Calculations on a Zn atom (bonded to 3 O; to 4 O without the defect; 2.43 Å from the defect) at an O vacancy holding one H (charge +1; as H on metal; the missing O was bonded to 5 Zn; nearest metals Zn at 1.9 Å, Zn at 2.0 Å, Zn at 2.1 Å, Zn at 2.4 Å and Zn at 2.5 Å) in non-crystalline In-Zn oxide of metal composition In:Zn = 1:2 with r²SCAN (remark: such values missed their lab check; a learned potential made the glass) yield a nuclear quadrupole coupling constant C_Q of ⁶⁷Zn of 51.5 MHz and a quadrupolar asymmetry parameter ηQ of 0.33.
Calculations on a Zn atom (bonded to 3 O at 1.82 to 1.96 Å) in non-crystalline Ga-Zn oxide of metal composition Ga:Zn = 1:5 (defect-free, melt-quenched sample 7) with r2SCAN with semicore states (remark: such values missed their lab check; a learned potential made the glass) yield a nuclear quadrupole coupling constant C_Q of ⁶⁷Zn of 57.1 MHz.
Calculations on a Zn atom (bonded to 4 O; 3.15 Å from the defect) at an O vacancy (charge 0; the missing O was bonded to 1 In and 3 Zn; nearest metals Zn at 1.5 Å, Zn at 2.0 Å, Zn at 2.4 Å, In at 2.5 Å and Zn at 3.1 Å) in non-crystalline In-Zn oxide of metal composition In:Zn = 1:5 with HSE06 on r2SCAN geometries (remark: such values missed their lab check; a learned potential made the glass) yield a nuclear quadrupole coupling constant C_Q of ⁶⁷Zn of 33.2 MHz.
Calculations on a Zn atom (bonded to 4 O; 2.58 Å from the defect) at interstitial H (charge -1; as a hydroxyl; nearest metals Zn at 2.2 Å, Zn at 2.4 Å, Zn at 2.4 Å, Zn at 2.5 Å and Zn at 2.6 Å) in non-crystalline Ga-Zn oxide of metal composition Ga:Zn = 1:2 with LAK on r2SCAN geometries (remark: such values missed their lab check; a learned potential made the glass; metals trap two of the electrons, and in HSE06 such forms are almost never as stable as charge +1; includes a lasting rearrangement of the glass) yield a nuclear quadrupole coupling constant C_Q of ⁶⁷Zn of -18.7 MHz.
With LAK on r2SCAN geometries, we obtain for a Zn atom (bonded to 4 O at 1.93 to 2.03 Å) (the lower in coupling of 2 such) in non-crystalline Ga-Zn oxide of metal composition Ga:Zn = 1:1 (defect-free, melt-quenched sample 4) (remark: such values missed their lab check; a learned potential made the glass; the sign means little, as η is near 1) a nuclear quadrupole coupling constant C_Q of ⁶⁷Zn of 15.7 MHz.